Q: What does rev-vdW-DF2 give for Be(BH4)2 in the solid state (chain polymer in I41cd, Z(primitive) = 8)?
A: The calculated density is 0.665 g/cm^3, the lattice constant a is 13.402 Å, the lattice constant c is 8.607 Å and the lowest optical phonon frequency at q = 0 is 62 cm^-1.

Q: What does ωB97M-V//ωB97X-D3(BJ) give for the process e⁻ + GaCl(OH) → GaCl + OH⁻ (dissociative attachment, gas phase) (remark: not checked against measurements)?
A: The thermochemical threshold Eth(0 K) is 0.27 eV.

Task: estimate the DFT-LDA result for anatase TiO2 co-doped with 1 Lu and 1 Ta on Ti sites per 8 formula units (lowest in energy of the arrangements tried, cell shape and volume relaxed) (remark: the same calculation in r2SCAN+rVV10 missed its lab check; these methods wrongly put other TiO2 phases below rutile).
Answer: relative phase energy E − E(rutile) -32.0 meV per formula unit

Q: What does transition-state theory on r2SCAN+rVV10 give for one NO molecule in a-C:H network whose H atomic fraction is 36% (represented by C96H54) (bottleneck of a single cell, C21 ring, center 1.29 Å from nearest unperturbed host atom, min. contact O–H 2.07 Å) (remark: not checked against measurements; the glass is a bond-switching model; the search can miss sites where the gas takes an electron or reacts; uncertain by an order of magnitude or more; a real film may be far more permeable)?
A: The base-10 logarithm of the gas permeability of that cell in mol/(m·s·Pa) at 200 °C in the dilute limit is -25.4 and the base-10 logarithm of the gas permeability of that cell in mol/(m·s·Pa) at 400 °C in the dilute limit is -22.3.

Task: estimate the DD-RSH-CAM result for the Re_Si defect in beta-Si3N4 (remark: spin-orbit coupling matters here, and is left out; less sure for a partly filled d or f shell).
Answer: (2+/1+) level relative to the valence band maximum 1.19 eV, (2+/1+) level's depth below the conduction band minimum 5.69 eV, (1+/0) level relative to the valence band maximum 2.76 eV, (1+/0) level's depth below the conduction band minimum 4.12 eV, (0/1-) level relative to the valence band maximum 4.12 eV and (0/1-) level's depth below the conduction band minimum 2.76 eV

Q: What does HSE06 hybrid DFT give for the Ca_i defect in diamond cubic Si [Fd-3m] (in the lowest-lying minimum on its diffusion path) (remark: the same calculation in r2SCAN missed its lab check)?
A: The defect relaxation volume in charge state +2 at EF = E_VBM is 24.0 Å^3 and the relaxation volume (charge state +2, electron reservoir at the CBM) is 18.3 Å^3.

Q: What does r2SCAN meta-GGA give for near-interface O vacancy in Al2O3/GaN(0001) (GaN(000-1)/a-Al2O3, N face, interface 2, 1.1 Å into a-Al2O3, site coordinated by 3 Al) (remark: one site in one model; the glass itself may hold the carrier; a nearby site is lower; a lower state of another sort isn't counted; a lower structure may be missing; the same calculation in HSE06 missed its lab check)?
A: The trap energy ET − EV for the +2/+1 transition, with respect to the GaN valence band is 0.66 eV.

Task: estimate the LAK on r2SCAN geometries result for a Zn atom (neighbours O at 1.94, 1.99, 2.02 and 2.05 Å; nearest metal Ga at 3.07 Å; 3.26 Å from the defect) at an O vacancy (charge +1; the missing O was bonded to 2 In and 1 Ga; nearest metals In at 2.0 Å, Ga at 2.0 Å, In at 2.7 Å, Ga at 2.9 Å and Zn at 3.3 Å) in amorphous InGaZnO4 of low density (5.53 g/cm³) (remark: a learned potential made the glass; this form is never the stable one in HSE06).
Answer: l = 0 component of the spin population in the atom's PAW augmentation sphere -0.002 electrons, spin-up minus spin-down p occupancy of the atom's PAW sphere -0.002 electrons and d-orbital spin population in the atom's PAW sphere 0.001 electrons

Q: What does PBEsol ΔSCF on r2SCAN geometries give for the (H_i–B_Ga) defect complex in zinc blende GaAs (charge -1, atom: As with 3 Ga at 2.41 to 2.42 Å, 2.2 Å from the defect) (remark: such values missed their lab check; one k-point can split like atoms by about 0.3 eV)?
A: The change in arsenic 3d binding energy from its perfect-crystal value is -0.84 eV.

Task: estimate the r2SCAN meta-GGA result for sulfur atom replacing nickel at the Σ3 [1-10](112) symmetric tilt grain boundary in NiAl of CsCl type (Ni-site substitution at the site of greatest compression, GB area per solute 0.80 nm²) (remark: not checked against measurements).
Answer: segregation energy relative to a substitutional site in bulk NiAl (negative = favorable segregation) 0.21 eV

Task: estimate the transition-state theory on rev-vdW-DF2//r2SCAN+rVV10 result for the ligand transfer F* + BBr3 → Br* + BFBr2, which hands Br to a top Si atom (originally bonded to 3 O and 1 F) on α-cristobalite SiO2(101) with an F coverage of 4.9 nm⁻² (1.63 nm² surface cell) (remark: r2SCAN+rVV10 missed its lab check on barriers).
Answer: log10 of the rate in s⁻¹ at which a free site reacts over the barrier with the gas at 1 Torr, 150 °C -13.0, log10 of the rate in s⁻¹ at which a free site reacts over the barrier with the gas at 1 Torr, 250 °C -10.5, log10 of the rate in s⁻¹ at which a free site reacts over the barrier with the gas at 1 Torr, 350 °C -8.7, log10 of the rate coefficient in s⁻¹ for crossing the activation barrier from the adsorbed state, 150 °C -4.2, log10 of the rate coefficient in s⁻¹ for crossing the activation barrier from the adsorbed state, 250 °C -1.2 and log10 of the rate coefficient in s⁻¹ for crossing the activation barrier from the adsorbed state, 350 °C 0.9

Task: estimate the HSE06 ΔSCF on r2SCAN+rVV10 geometries result for a C atom (bonded to H and 2 C; one of 3 alike) of intact adsorbed pyridine on bare monoclinic HfO2(-111) (coverage 0.76 per nm²) (remark: its lab check passed, but had no case like this).
Answer: C 1s XPS peak position on a binding-energy scale zeroed at the adsorbate-free surface's vacuum level and calibrated with one measured line 290.97 eV